According to r²SCAN, an Y substitutional on Au (Y(Au)) in fluorite-type AuIn₂ (1 in 8) has a lattice constant a of 6.676 Å, a mean distance from the doped site to its 8 nearest neighbours of 3.099 Å and a change in volume per atom of 4.758 %.